{"formula": "bare Si(100), with buckled dimers (p(2×2)) versus amorphous Si2N2O with 1.7 NH2, 3.4 OH and 3.4 NH per nm²", "case": "initial uptake of methylsilane with no inhibitor, precursor at 10 Pa", "xc": "transition-state theory on optB88-vdW//r²SCAN+rVV10 (no better than guessing on published processes)", "remark": "r2SCAN+rVV10 missed its lab check on sticking probabilities; first steps on ideal surfaces, not a film's selectivity; one patch of a glass that a learned potential made; the limits are for a further step that takes 1 s or no time; the slab has a lower form; this approach missed its lab check on selectivity; uptake on bare Si may be too low", "lower limit of log10 of the uptake rate on bare Si over that on Si2N2O (600 °C)": 5.2, "upper limit of log10 of the uptake rate on bare Si over that on Si2N2O (600 °C)": 6.4}